Computed values

MoO6W in No. 6 by vdW-DF-C09 -> calculated electronic band gap 1.2 eV
Ge2Sb2Te5 in No. 8, (010) surface, 12.0 Å thick layer by DFT (PBEsol) -> calculated electronic band gap 0.3 eV [experiment: bulk Ge2Sb2Te5 (amorphous): optical gap = 0.7 eV (Tauc gap, r = 2, approximate, Tauc plot)]